Calculated properties

We ran LDA on tetragonal WIrCu [P4/nmm, no. 129] and found that its formation enthalpy is 0.0 eV atom⁻¹.